We ran r2SCAN+rVV10 on Ra4RhI4 (C2/m) and found that its average Bader volume per Ra atom is 35.7 Å³, its average Bader volume per Rh atom is 45.0 Å³ and its average Bader volume per I atom is 56.7 Å³.